DFT results

compound	symmetry	case	method	remark	result	experiment
(010)-oriented Al2GaAs3 surface	Imm2, no. 44	18.3 Å thin film	DFT-PBE	-	calculated band gap 0.99 eV	-
(11-20)-oriented wurtzite beryllia surface	P63mc, no. 186	10.8 Å thin film	PW91	-	calculated smallest direct gap 6.038 eV	bulk BeO (P63mc): band gap = 10.6 eV
(11-20)-oriented HgSnN2 surface	P3m1, no. 156	3.5 Å thin film	DFT (LDA)	doubtful	density of states within about 0.2 eV of the Fermi level 0.216 states/eV per atom	-
Li6VBr4Cl4	I4/mmm, no. 139	-	DFT-PBE	-	largest spin moment on one atom 2.543 μB	-
(11-20)-oriented GaAlSb2 surface	R3m, no. 160	4.3 Å thin film	DFT (LDA)	-	surface energy 0.58 J/m2	-
Sc4InAlBN7	Cm, no. 8	-	PET-OMAD-S (machine-learned potential)	-	energy of formation -1.21 eV/atom	-
CdHgS2	R3m	Al substituting for Cd, 1 in 7	DFT-PBEsol	-	substitution energy -0.67 eV	-
Al2NP	R3m, no. 160	sulfur incorporated on the phosphorus sublattice, 6.25% S-doped	DFT-PBE	-	calculated gap between filled and empty levels 0.000 eV	-
In2GaAlO6	R3, no. 146	mercury incorporated on the aluminum sublattice, site fraction 1/4	DFT-PBE	-	lattice constant a 5.337 Å; lattice constant c 14.12 Å; mean distance from the doped site to its 6 nearest neighbours 2.286 Å; change in volume per atom 3.575 %	-
Sc2InAlN4	P3m1, no. 156	-	DFT-PBEsol	-	lattice constant a 3.448 Å; lattice constant c 10.50 Å	-
CdRh2O4	Fd-3m	-	DFT (LDA)	-	energy of formation -1.27 eV/atom	-
TiTaAl4	Imma	Sn substituting for Al (site 2 of 4), 1 in 16	DFT-PBE	-	substitution energy 1.22 eV	-
AgAl3	Cmmm, no. 65	neutral vacancy on the aluminum sublattice (next to 2 Ag and 10 Al), in the silver-rich limit, using a cell of 32 atoms	DFT-PBEsol	-	defect formation energy 0.71 eV	-
In2CS	R3m	neutral S vacancy, 28-atom cell	DFT-PBEsol	-	mean outward shift of the defect site's first shell of neighbours -0.161 Å; largest shift of a host atom 0.293 Å	-
(001)-oriented eta-AuSn4 surface	Ccce, no. 68	6.5 Å thin film	DFT (r2SCAN)	-	surface energy 0.43 J/m2	-
ZrTiS6	Pm, no. 6	-	PBE+D3(BJ)	-	lattice constant a 4.995 Å; lattice constant b 3.493 Å; lattice constant c 8.772 Å; density 3.623 g/cm³; mean distance to the nearest neighbour 2.300 Å; β of the conventional cell 97.01 °	-
wurtzite AlAs	P63mc	(11-20) surface, 6.0 Å film	PBE0@PBE	-	electron affinity 3.94 eV	AlAs (zincblende, F-43m): electron affinity = 3.5 eV (298 K)
(110)-oriented Ge2N2O surface	Imm2, no. 44	5.9 Å thin film	hybrid DFT (HSE06)	-	ionization energy 7.31 eV	-
Pd2SiGe	P21, no. 4	-	DFT-PBE	-	mean distance from Si to its 13 nearest neighbours 2.871 Å; mean distance from Ge to its 13 nearest neighbours 2.946 Å	-
Na2HCl	-	(11-20) film, about 7 Å thick ({110} on the underlying cubic axes), with F for the outermost Cl	DFT-PBEsol	-	electron affinity 1.05 eV	-
3R-MoSe2	R3m	sheet, 2 layers	HSE06@PBE	doubtful	ionization energy 5.21 eV	-
(001)-oriented Ti2NbN3 surface	I4/mmm, no. 139	6.4 Å thin film	LDA (VWN)	doubtful: it includes the strain energy of another functional's geometry	surface energy 1.85 J/m2	-
WC-type NbN	P-6m2	O substituting for N, 1 in 18	DFT-PBEsol	-	lattice constant a 2.933 Å; lattice constant c 2.861 Å; mean distance from the doped site to its 6 nearest neighbours 2.236 Å; change in volume per atom 0.116 %	-
VSnS3Se	P21/m, no. 11	2D sheet, thickness of 2 layers	PBE+D3(BJ)	-	density of states within about 0.2 eV of the Fermi level 0.483 states/eV per atom; spin polarisation near the Fermi level 54.04 %; largest spin moment on one atom 0.797 μB	-
Ba2MoWO8	I-4, no. 82	-	DFT-PBE	doubtful	hole mass (harmonic mean over directions) 3.596 m_e	-
Ga6SeS5	-	2D sheet	DFT-PBE	-	calculated band gap 2.25 eV	-
ScSbSTe2	Cm, no. 8	2D sheet, 1L nanosheet	PBE+D3(BJ)	-	hole mass (harmonic mean over directions) 0.479 m_e	-
Ge3Si5	Amm2	neutral Si vacancy (next to 4 Si), under +4.5% of biaxial strain in the (001) plane, 32-atom cell, Ge-rich	PET-OMat-S (machine-learned potential)	-	defect formation energy 3.60 eV	-
(11-20)-oriented Si2CGe surface	R3m, no. 160	3.4 Å thin film	DFT (LDA)	-	electron affinity 4.33 eV	-
(110)-oriented chromium tantalate surface	I41md, no. 109	7.0 Å thin film	DFT-PBEsol	-	ionization energy 6.04 eV	-
Ge5As3	Pm-3m, no. 221	-	TPSS	-	density of states within about 0.4 eV of the Fermi level 0.435 states/eV per atom	-
BiSbSe3	C2/m, no. 12	2D sheet, 1L nanosheet	PBE+D3(BJ)	-	hole mass (harmonic mean over directions) 0.669 m_e	-